First-principles data

Calculations on a (101)-oriented B19 MgCd surface (Mg-terminated, with Cd beneath) with r²SCAN yield a perpendicular relaxation of the outermost magnesium atoms away from the slab's central plane of -0.12 Å.

With r²SCAN, we obtain for a (001)-oriented RhSi surface (Pnma, #62) (Si-terminated, with Rh beneath) a perpendicular relaxation of the outermost silicon atoms away from the slab's central plane of -0.22 Å.

With r²SCAN, we obtain for a (001)-oriented SrCa3Cu surface (P2_1/m, #11) (Sr-terminated, with Ca beneath) a perpendicular relaxation of the outermost strontium atoms away from the slab's central plane of 0.00 Å.

With r²SCAN, we obtain for a (001)-oriented Pt4B3 surface (C2/c, #15) (terminated by a half-occupied layer of B, with Pt beneath) a perpendicular relaxation of the outermost boron atoms away from the slab's central plane of -0.64 Å.

Calculations on a (010)-oriented PbS surface (Cmcm, #63) (Pb-terminated, with S beneath) with r²SCAN+rVV10 yield a perpendicular relaxation of the outermost lead atoms away from the slab's central plane of 0.00 Å.

Calculations on a (012)-oriented V6O13 surface (Fmmm, #69) (terminated by 0.5 O (out of VO), with V beneath) with r²SCAN yield a perpendicular relaxation of the outermost oxygen atoms away from the slab's central plane of 0.13 Å.

With r²SCAN+rVV10, we obtain for a (110)-oriented BiIn3Te2 surface (I4/mmm, #139) (BiIn3Te2-terminated, with BiIn3Te2 beneath) a perpendicular relaxation of the outermost indium atoms away from the slab's central plane of -0.14 Å, a perpendicular relaxation of the outermost tellurium atoms away from the slab's central plane of 0.10 Å and a perpendicular relaxation of the outermost bismuth atoms away from the slab's central plane of 0.09 Å.

With r²SCAN+U, we obtain for a (201)-oriented BaGdFe2O5 surface (Pmma, #51) (terminated by a half-occupied layer of Ba, with 2 O beneath) a perpendicular relaxation of the outermost barium atoms away from the slab's central plane of -0.25 Å.

With r²SCAN, we obtain for a (103)-oriented La2Sc2Sn2O surface (I4/mmm, #139) (terminated by a half-occupied layer of ScO, with Sn beneath) a perpendicular relaxation of the outermost scandium atoms away from the slab's central plane of -0.18 Å and a perpendicular relaxation of the outermost oxygen atoms away from the slab's central plane of -0.37 Å.

Calculations on the (112) surface of La2MgPt4Si3 (P-4m2) (ending in PtSi over La2MgPt2Si) with r²SCAN yield a perpendicular relaxation of the outermost platinum atoms away from the slab's central plane of -0.28 Å and a perpendicular relaxation of the outermost silicon atoms away from the slab's central plane of -0.28 Å.

Calculations on a (001)-oriented Y2Ni2Au surface (Cmmm, #65) (terminated by a half-occupied layer of Y, with Ni2Au beneath) with r²SCAN yield a perpendicular relaxation of the outermost yttrium atoms away from the slab's central plane of -0.28 Å.

Calculations on the (110) surface of Ca4BiPO (I4mm) (ending in half a plane of Ca over Ca2BiPO) with r²SCAN yield a perpendicular relaxation of the outermost calcium atoms away from the slab's central plane of -0.30 Å.

With r²SCAN, we obtain for a (0001)-oriented GeNb3S6 surface (P6_3/mcm, #193) (terminated by a half-occupied layer of Ge, with 3 S beneath) a perpendicular relaxation of the outermost germanium atoms away from the slab's central plane of -0.45 Å.

With r²SCAN+U, we obtain for a (001)-oriented perovskite ScCrO3 surface (terminated by 2 O, with O beneath) a perpendicular relaxation of the outermost oxygen atoms away from the slab's central plane of -0.18 Å.

With r²SCAN, we obtain for the (10-12) surface of Ca2NI (P63/mmc) (ending in half a plane of Ca over CaI) a perpendicular relaxation of the outermost calcium atoms away from the slab's central plane of -0.35 Å.

Calculations on a (001)-oriented Sr2PdSb2 surface (C2/m, #12) (Sr-terminated, with Sb beneath) with r²SCAN+rVV10 yield a perpendicular relaxation of the outermost strontium atoms away from the slab's central plane of 0.01 Å.